Calculated properties

Ta2O5 in Pmmn, +0.75% uniaxial strain along [001]
functional: PBEsol
longest distance from Ta to its first shell of neighbours: 2.191 Å
mean transverse strain: -0.144 %

ScAlN2 in P3m1, pressurized to 3 GPa
functional: GW (G0W0@PBEsol)
theoretical band gap: 4.25 eV

Hf3ZrN4 in C2/m, +3% [010] uniaxial strain, lateral dimensions fixed
functional: r2SCAN
mean distance to the nearest neighbour: 2.255 Å
shortest distance from N to its first shell of neighbours: 2.238 Å
longest distance from N to its first shell of neighbours: 2.346 Å

Hg4SeTe3 in P3m1
functional: PBEsol
bulk modulus: 43 GPa

W10GeSi5 in Fmm2
functional: PET-MAD-S 1.6 (machine-learned potential)
lowest optical phonon at the zone centre (negative if imaginary): 96.50 cm⁻¹

WMoSSe3 in P3m1, -1.5% isotropic strain within the (0001) plane
functional: GFN1-xTB (tight binding)
theoretical band gap: 1.25 eV

wurtzite GaAs in P63mc
functional: LDA
longitudinal speed of sound in a polycrystal: 4.965 km/s
transverse speed of sound in a polycrystal: 2.879 km/s
elastic Debye temperature: 339.6 K
observed: GaAs (F-43m): longitudinal speed of sound 5.24 km/s, transverse speed of sound 3.35 km/s (single crystal, 300 K, piezoelectrically active shear mode); GaAs (zincblende, F-43m): Debye temperature 344 K (300 K)

Ge4SSe2Te in Pm
functional: GW (G0W0@PBE)
theoretical band gap: 0.96 eV

HfZrO4 in Cmmm, [100], [010] shear strain component = +2.25%
functional: PBE
mean distance to the nearest neighbour: 2.100 Å
shortest distance from Hf to its first shell of neighbours: 2.096 Å
longest distance from Hf to its first shell of neighbours: 2.100 Å

Hf2ZrWSi4 in Pmmm, pressurized to 12 GPa
functional: PBE+SOC
density of states within about 0.2 eV of the Fermi level: 0.541 states/eV per atom

SrSnSe3 in Pnma
functional: PBE
density: 5.188 g/cm³
mean distance to the nearest neighbour: 2.807 Å
lattice constant a: 7.623 Å
lattice constant b: 10.30 Å
lattice constant c: 7.229 Å
mean distance from the Se site to its 2 nearest neighbours: 2.754 Å

Ge3Sn in P3m1
functional: PBE
density: 5.200 g/cm³
mean distance to the nearest neighbour: 2.551 Å
lattice constant a: 4.219 Å
lattice constant c: 6.974 Å
mean distance from the Sn site to its 4 nearest neighbours: 2.643 Å